Calculated properties

* Ca2 Ga1 Ir2 [Immm]: vdW-DF-C09 D(E) averaged from about 0.4 eV below to about 0.4 eV above E_F 0.492 states/eV per atom
* Ba3 Mg4 Zn4 [I-42m]: MS0 D(E) averaged from about 0.4 eV below to about 0.4 eV above E_F 0.800 states/eV per atom
* Al1 B2 La3 Pt9 [P-3m1], lanthanum-site strontium (6-fold site), 1-in-6 replacement: r²SCAN+SOC D(E) averaged from about 0.4 eV below to about 0.4 eV above E_F 0.218 states/eV per atom
* CaTiSb2 [R-3m], Nb substituting for Ti, 1 in 7: PBEsol D(E) averaged from about 0.4 eV below to about 0.4 eV above E_F 0.513 states/eV per atom
* Ba6 Pt1 Sb2 [P31m], antimony-site germanium, 1-in-6 replacement: r2SCAN D(E) averaged from about 0.4 eV below to about 0.4 eV above E_F 0.816 states/eV per atom
* Bi1 Hf1 Zr1 [Pnma], bismuth-site magnesium, 1-in-8 replacement: r²SCAN+SOC D(E) averaged from about 0.4 eV below to about 0.4 eV above E_F 0.840 states/eV per atom
* In3 Ni2 [P-3m1], nickel-site tungsten, 1-in-12 replacement: r2SCAN D(E) averaged from about 0.4 eV below to about 0.4 eV above E_F 0.413 states/eV per atom
* Ir4 Mg1 Y1 [F-43m], neutral yttrium on the iridium site, simulation box of 24 atoms: r²SCAN+SOC D(E) averaged from about 0.4 eV below to about 0.4 eV above E_F 0.699 states/eV per atom
* Ag1 O2 Ra2 Re1 S4 [I4/mmm]: r2SCAN D(E) averaged from about 0.4 eV below to about 0.4 eV above E_F 0.326 states/eV per atom
* theta-TaN [P-6m2], tantalum-site potassium, 1-in-18 replacement: r2SCAN D(E) averaged from about 0.4 eV below to about 0.4 eV above E_F 0.247 states/eV per atom
* C1 N2 Ti6 [P4_2/mnm]: PBEsol D(E) averaged from about 0.4 eV below to about 0.4 eV above E_F 0.549 states/eV per atom
* Ga1 Pt1 Sr1 [P-6m2]: TASK D(E) averaged from about 0.4 eV below to about 0.4 eV above E_F 0.574 states/eV per atom
* WAl5 [P6322]: optB88-vdW D(E) averaged from about 0.4 eV below to about 0.4 eV above E_F 0.197 states/eV per atom
* Mo1 P1 [P3m1], molybdenum-site copper, 1-in-18 replacement: AM05 D(E) averaged from about 0.4 eV below to about 0.4 eV above E_F 0.392 states/eV per atom
* Ca4 Ir2 N4 Pd1 Pt1 [Fmmm]: mBEEF D(E) averaged from about 0.4 eV below to about 0.4 eV above E_F 0.353 states/eV per atom
* ZrNb2MoN4 [P3m1], neutral Zr vacancy, 32-atom cell: HSE06 D(E) averaged from about 0.4 eV below to about 0.4 eV above E_F 0.151 states/eV per atom